Formula; Functional; Remark; Result
gas-phase reaction TeCl(OH) → TeCl + OH; PBE0-D3(BJ); "not checked against measurements; spin-orbit coupling is treated only roughly"; "bond dissociation enthalpy at 298 K 259.2 kJ/mol; reaction entropy at 298 K and 1 bar 128 J/(mol K)"
gas-phase reaction TeMeCl → TeMe + Cl; ωB97M(2)//PBE0-D3(BJ); spin-orbit coupling is treated only roughly; bond dissociation enthalpy at 298 K 257.3 kJ/mol
gas-phase reaction SnCl2(NMe2)2 → SnCl(NMe2)2 + Cl; r2SCAN-D4//PBE0-D3(BJ); -; bond dissociation enthalpy at 298 K 330.4 kJ/mol
gas-phase reaction IrI2 → IrI + I; ωB97M(2)//PBE0-D3(BJ); "not checked against measurements; spin-orbit coupling is treated only roughly"; bond dissociation enthalpy at 298 K 282.5 kJ/mol
gas-phase reaction ReBr4 → ReBr3 + Br; CCSD(T)//PBE0-D3(BJ); a ground state's spin is unsure; bond dissociation enthalpy at 298 K 249.7 kJ/mol
gas-phase reaction WCl5(NMe2) → WCl5 + NMe2; CCSD(T)//PBE0-D3(BJ); "not checked against measurements; spin-orbit coupling is treated only roughly"; bond dissociation enthalpy at 298 K 220.0 kJ/mol
the gas-phase reaction LaCl2(OEt) → LaCl2 + OEt; ωB97M(2)//PBE0-D3(BJ); not checked against measurements; bond dissociation enthalpy at 298 K 489.4 kJ/mol
gas-phase reaction BMe2(StBu) → BMe2 + StBu; PBE0-D3(BJ); not checked against measurements; "bond dissociation enthalpy at 298 K 429.2 kJ/mol; reaction entropy at 298 K and 1 bar 188 J/(mol K)"